Calculated properties

Within LAK on r²SCAN geometries, an O atom (bonded to 1 In, 1 Ga and 1 Zn; 3.11 Å from the defect) at an O vacancy (charge 0; the missing O was bonded to 1 In, 1 Ga and 1 Zn; nearest metals Zn at 1.6 Å, Ga at 1.8 Å, In at 2.5 Å, Zn at 2.6 Å and In at 3.1 Å) in low-density a-InGaZnO$_{4}$ (ρ = 5.24 g/cm³) (remark: such values missed their lab check; a learned potential made the glass) is found to have a ¹⁷O quadrupole coupling C_Q (eQV_zz/h) of 4.89 MHz.